Computed values

crystal	space group	method	result
UBr2F	R3m, rhombohedral	r²SCAN+rVV10	shortest U–F distance 2.41 Å; shortest U–Br distance 3.10 Å
InIrSe3	R-3, rhombohedral	r²SCAN+rVV10	shortest Ir–Se distance 2.51 Å; shortest In–Se distance 2.71 Å
SrBi2Se4	Cmcm	r²SCAN+rVV10	shortest Bi–Se distance 2.82 Å; shortest Sr–Se distance 3.02 Å
(NH4)2MnF6	P63mc, hexagonal	r²SCAN+U+rVV10	shortest N–H distance 1.02 Å; shortest Mn–F distance 1.81 Å
Ti2Ni	I4/mmm	DFT-r2SCAN	shortest Ti–Ni distance 2.61 Å
CoMn2O6	Cmce, orthorhombic	r²SCAN+U+rVV10	shortest Co–O distance 1.88 Å; shortest Mn–O distance 1.90 Å
Hf4ZnSnN2	P-6m2, hexagonal	DFT-r2SCAN	shortest Hf–N distance 2.23 Å; shortest Hf–Zn distance 2.88 Å; shortest Hf–Sn distance 3.03 Å
Li2MnRh3O8	R-3m, rhombohedral	r²SCAN+U	shortest Mn–O distance 1.93 Å; shortest Li–O distance 1.95 Å; shortest Rh–O distance 2.01 Å
LaCo2Si	R-3m, rhombohedral	DFT-r2SCAN	shortest Co–Si distance 2.36 Å; shortest La–Co distance 2.81 Å
Ba3Mn2HfO9	P63/mmc	r²SCAN+U	shortest Mn–O distance 1.91 Å; shortest Hf–O distance 2.08 Å; shortest Ba–O distance 2.87 Å
Ca5Ni9P7	P-6	DFT-r2SCAN	shortest Ni–P distance 2.16 Å; shortest Ca–P distance 2.78 Å; shortest Ca–Ni distance 2.85 Å
NaGaGe	P63/mmc	DFT-r2SCAN	shortest Ga–Ge distance 2.40 Å; shortest Na–Ga distance 3.35 Å
V5Zn	Cmmm, orthorhombic	DFT-r2SCAN	shortest V–V bond length 2.52 Å; shortest Zn–Zn bond length 2.52 Å
C14H11CrNO2	P-1	r²SCAN+rVV10	shortest H–C distance 1.08 Å; shortest C–O distance 1.17 Å; shortest N–C distance 1.35 Å; shortest C–C bond length 1.38 Å; shortest Cr–C distance 1.80 Å
MoFeRh14	P4/mmm, tetragonal	DFT-r2SCAN	shortest Fe–Rh distance 2.67 Å; shortest Mo–Rh distance 2.67 Å; shortest Rh–Rh bond length 2.67 Å
C6H6Cl5NZr	P21/c	r²SCAN+rVV10	shortest N–H distance 1.02 Å; shortest H–C distance 1.08 Å; shortest C–C bond length 1.39 Å; shortest C–Cl distance 1.74 Å; shortest Zr–Cl distance 2.35 Å